DFT results

B2NP in P3m1 | DFT-PBEsol | energy of formation: -0.42 eV per atom
rock-salt BaO in Fm-3m | DFT-HSE06 | calculated band gap: 3.35 eV [observed: band gap = 3.8 eV]
ordered PtGe₀.₅Si₀.₅ in Pmc2₁, No. 26, +1.5% [010] uniaxial strain, lateral dimensions fixed | MACE-MPA-0 (machine-learned potential) | energy relative to the unstrained cell: 2.659 meV/atom | uniaxial stress, positive in tension: 3.471 GPa
ordered Sn₀.₅Ge₀.₅ in Cm, No. 8, +1% isotropic strain within the (001) plane | DFT-r2SCAN | density of states within about 0.2 eV of the Fermi level: 0.405 states/eV per atom
FeSi (iron silicide) in C2/m, No. 12 | DFT-PBE | volume: 12.2 Å³ per atom
NiAu intermetallic in P6̄m2, No. 187 | MACE-MPA-0 (machine-learned potential) | energy of formation: 0.21 eV per atom
MgCdHgO₃ (magnesium cadmium mercury oxide) in Cmc2₁, No. 36 | PET-OMat-S (machine-learned potential) | shear modulus (Hill average): 20.92 GPa | Young's modulus (Hill average): 58.34 GPa | Poisson's ratio (Hill average): 0.395 | longitudinal speed of sound in a polycrystal: 4.216 km/s | transverse speed of sound in a polycrystal: 1.758 km/s | elastic Debye temperature: 236.2 K
Sn₂Ge₃Si₇ in P3m1, No. 156 | SevenNet-0 (machine-learned potential) | elastic constant C44: 22.82 GPa | Poisson's ratio (Hill average): 0.317 | Vickers hardness (empirical estimate): 4.026 GPa | longitudinal speed of sound in a polycrystal: 5.067 km/s | transverse speed of sound in a polycrystal: 2.625 km/s | elastic Debye temperature: 306.2 K